Calculated properties

Compound & Theory & Computed band gap E$_{g}$ [eV] & measured \\
\hline
cubic barium stannate & MS2 & 1.3 & band gap = 3.1 eV (perovskite) \\